Simulation summary

compound  symmetry  case  functional  remark  ΔP_min, lowest principal value of the transition-state elastic dipole tensor less the orientational average of the ground-state one (P > 0 for expansion) [eV]  intermediate principal value of the saddle-point elastic dipole tensor relative to the orientation-averaged ground state (positive = expansive) [eV]  largest principal value of the saddle-point elastic dipole tensor relative to the orientationally averaged ground-state dipole tensor (positive for lattice expansion) [eV]
monoclinic hafnium dioxide  -  diffusion of oxygen-site nitrogen via oxygen vacancies, path: the lowest for long-range travel along one line, charge -1  r²SCAN  a rival form or path lies close; not checked against measurements  -5.0  -1.9  3.2
monoclinic zirconium oxide  -  hafnium hopping between interstitial positions, path: the lowest for long-range travel along one line, charge +4  r²SCAN  a rival form or path lies close; not checked against measurements  -5.9  9.8  18.9
4H-carborundum  -  diffusion of carbon-site nitrogen via carbon vacancies, path: the lowest for long-range travel within one plane, charge +2  PBEsol  a rival form or path lies close; the pair may not be bound; the supercell may bias an open shell's anisotropy; not checked against measurements  -7.4  -0.6  22.2
α-aluminium oxide  R3̄c, No. 167  nitrogen hopping between interstitial positions, path: the lowest for long-range travel, charge +3  HSE06  depends on the cell's size; not checked against measurements  -8.6  7.8  26.7